Calculated properties

Compound & Space group & System & Theory & Remark & Isotropic ¹⁴N hfcc [MHz] & b(¹⁴N) in A∥ = a + 2b [MHz] \\
\hline
β-silicon nitride & P63/m & silicon vacancy defect (Vac(Si)), charge 0, spin 1, about Cs symmetry, nucleus: N with 3 Si at 1.77 Å, 3.14 Å from the atom with the most spin & r2SCAN on HSE06 geometries & in a test radical the isotropic part was over 25% off the all-electron value & 2.02 & 1.10 \\